Ag8GaAl2 in C2/m, (51-1) face by DFT (r2SCAN) => WF 4.59 eV
ErCoSi in Pnma, (101) face by DFT (r2SCAN) => WF 2.96 eV
Nb10C7 in C2/m, (151) face by DFT (r2SCAN) => WF 3.75 eV
LaNi2Rh3 in P6/mmm, (11-21) surface, no spin by DFT (r2SCAN) => WF 4.14 eV
ThB2C in R-3m, (01-12) face by DFT (r2SCAN) => WF 3.07 eV
V2GaC in P63/mmc, (10-10) surface by DFT (r2SCAN) => WF 4.31 eV
La2Pt3Ge in R-3m, (01-15) face by DFT (r2SCAN) => WF 2.77 eV
Zr6C2O in Pnnm, (013) face by DFT (r2SCAN) => WF 3.19 eV
rhombohedral Sb in R-3m, (01-12) face by r2SCAN+D4 => WF 4.22 eV [measured: Sb (rhombohedral, R-3m): work function = 4.6 eV]
Ca3Au2Bi2 in Cmmm, (041) surface by DFT (r2SCAN) => WF 3.44 eV
LaScPd2Ge2 in P-3m1, (10-12) surface by DFT (r2SCAN) => WF 3.87 eV
CsCl-type ZrRu, (210) face by DFT (r2SCAN) => WF 3.71 eV
Zr3BeP2 in Pnma, (100) surface by r2SCAN+rVV10 => WF 4.11 eV
Ce2NiRu in P21/c, (010) face, spin polarization neglected by DFT (r2SCAN) => WF 3.12 eV
Ca2PtN2 in Immm, (100) face by DFT (r2SCAN) => WF 3.60 eV
Ti5VC4 in C2/m, (11-2) face by DFT (r2SCAN) => WF 3.78 eV